First-principles data

At the PBEsol level, a neutral native C interstitial in rhombohedral Ti<sub>2</sub>CO [R-3m, rhombohedral] (supercell size: 28 atoms) shows a maximum change in position of a host atom of 0.357 Å.
According to PBE, a neutral Cu interstitial defect in wurtzite ZnSe (supercell size: 36 atoms) has a maximum change in position of a host atom of 0.121 Å.
According to PBEsol, a neutral N interstitial in Li3Cu2O4 [C2/m] (27-atom cell) has a maximum change in position of a host atom of 0.779 Å.
According to PBE, a neutral native F interstitial in silver subfluoride (Ag<sub>2</sub>F) [P-3m1, trigonal] (supercell size: 27 atoms) has a maximum change in position of a host atom of 0.259 Å.